{"formula": "Hf₃Si₃P₈", "sg": "Imm2", "case": "tantalum dopant on a hafnium site (site 1 of 2), 1 in 6", "xc": "DFT-PBEsol", "density of states N(E) averaged over approximately EF ± 0.4 eV [states/eV per atom]": 0.355}
{"formula": "HfNbN₂", "sg": "P3m1", "case": "neutral niobium vacancy, 36-atom cell", "xc": "DFT-PBE", "remark": "doubtful: the average over energy may be far from the value at the Fermi level itself, and can even change the other way", "density of states N(E) averaged over approximately EF ± 0.4 eV [states/eV per atom]": 0.340}
{"formula": "CsCl-type NiMn", "xc": "DFT-PBEsol", "density of states N(E) averaged over approximately EF ± 0.4 eV [states/eV per atom]": 0.803, "degree of spin polarisation around EF [%]": -40.90, "maximum site-projected spin moment [μ_B]": 3.332}
{"formula": "Lu₂LaIn₅Ga₄", "sg": "Pmm2", "case": "neutral antisite lanthanum on the indium sublattice (site 5 of 5), 24-atom cell", "xc": "revPBE", "density of states N(E) averaged over approximately EF ± 0.4 eV [states/eV per atom]": 0.461}
{"formula": "α-pentatantalum trisilicide", "case": "germanium dopant on a silicon site (9-fold site), 8.33% Ge", "xc": "DFT-PBEsol", "density of states N(E) averaged over approximately EF ± 0.4 eV [states/eV per atom]": 0.370}
{"formula": "Ag₆AsPO₈", "sg": "P23", "xc": "DFT-PBEsol", "remark": "doubtful", "density of states N(E) averaged over approximately EF ± 0.4 eV [states/eV per atom]": 0.081}
{"formula": "GdSb", "sg": "Fm-3m", "case": "neutral Gd interstitial, 32-atom cell", "xc": "DFT-PBEsol", "density of states N(E) averaged over approximately EF ± 0.4 eV [states/eV per atom]": 0.592, "degree of spin polarisation around EF [%]": -60.99, "total spin magnetic moment of the cell [μ_B]": 118.5, "maximum site-projected spin moment [μ_B]": 6.940}
{"formula": "Sn₂SiGe₃", "sg": "P3m1", "case": "antimony dopant on a germanium site (next to 1 Si and 3 Sn), 1 in 12", "xc": "r²SCAN+SOC", "density of states N(E) averaged over approximately EF ± 0.4 eV [states/eV per atom]": 0.148}
{"formula": "Hf₂NbMoN₄", "sg": "P-6m2", "xc": "DFT-PBEsol", "density of states N(E) averaged over approximately EF ± 0.4 eV [states/eV per atom]": 0.424}
{"formula": "Hf₂TiWSi₈", "sg": "C222", "case": "neutral carbon interstitial defect, 24-atom cell", "xc": "DFT-PBE", "density of states N(E) averaged over approximately EF ± 0.4 eV [states/eV per atom]": 0.317}
{"formula": "Co₃NiSi₈", "sg": "Pmmm", "xc": "DFT-PBE", "density of states N(E) averaged over approximately EF ± 0.4 eV [states/eV per atom]": 0.253}
{"formula": "alpha-Ti", "sg": "P63/mmc", "case": "neutral O interstitial, 36-atom cell", "xc": "DFT-r2SCAN", "density of states N(E) averaged over approximately EF ± 0.4 eV [states/eV per atom]": 1.084}